Simulation summary

[GGA-PBE] S8Sn3W (R-3m, no. 166), In(Sn) defect, dopant: In, 8.33%: density of states within about 0.4 eV of the Fermi level = 0.345 states/eV per atom